crystal	space group	system	functional	remark	p contribution to the site's PAW-sphere spin magnetisation [electrons]
m-hafnium(IV) oxide	-	Co interstitial, charge +1, spin 1, about Ci symmetry, nucleus: O with 1 Co at 2.00 Å and 3 Hf at 2.09 to 2.17 Å, 2.0 Å from the atom with the most spin, mean of 2 alike	hybrid DFT (HSE06)	-	0.023
beta-Si3N4	P63/m	P on Si's site, charge -2, spin 1/2, about C1 symmetry, nucleus: N with 2 Si at 1.73 Å and 1 P at 1.76 Å, 1.76 Å from the atom with the most spin	hybrid DFT (HSE06)	this charge is never the stable one	0.025
alpha-quartz SiO2	P3221	interstitial Fe, charge +2, spin 2, about C1 symmetry, nucleus: O with 2 Si at 1.65 to 1.68 Å and 1 Fe at 2.21 Å, 2.21 Å from the atom with the most spin	hybrid DFT (HSE06)	-	0.021
sinoite (disilicon dinitride oxide)	-	defect pair of a N monovacancy and a H interstitial, charge +1, spin 1/2, about C1 symmetry, nucleus: N with 3 Si at 1.70 to 1.73 Å, 3.17 Å from the atom with the most spin	hybrid DFT (HSE06)	this charge is never the stable one	0.033
B4 zinc monoxide	-	defect pair of N at the O position and a Zn monovacancy, charge +1, spin 1, about C1 symmetry, nucleus: O with 4 Zn at 1.94 to 1.98 Å, 3.34 Å from the atom with the most spin	hybrid DFT (HSE06)	-	0.012
alpha-aluminum(III) oxide	-	As at the Al position, charge -3, spin 1/2, about C1 symmetry, nucleus: O with 3 Al at 1.81 to 1.85 Å and 1 As at 1.99 Å, 1.99 Å from the atom with the most spin	hybrid DFT (HSE06)	this charge is never the stable one	0.042
rutile titanium(IV) oxide	P4_2/mnm	oxygen–titanium divacancy, charge -1, spin 1/2, about C1 symmetry, nucleus: O with 2 Ti at 1.75 to 1.86 Å, 2.77 Å from the atom with the most spin	hybrid DFT (HSE06)	this charge is never the stable one	0.021
zircon-type hafnium(IV) silicate	-	Ge at the Hf position, charge -1, spin 1/2, about C2v symmetry, nucleus: O with 1 Si at 1.60 Å and 1 Hf at 2.01 Å, 2.64 Å from the atom with the most spin, mean of 2 alike	hybrid DFT (HSE06)	this charge is never the stable one	0.018